Simulation summary

At the r²SCAN level, Ca₆Ag₂Al [Immm, no. 71] shows a first-neighbor distance r(Ag–Ag) of 2.85 Å, a distance between the nearest calcium and silver atoms of 3.02 Å, a distance between the nearest silver and aluminum atoms of 3.30 Å and a distance between the nearest calcium and aluminum atoms of 3.33 Å.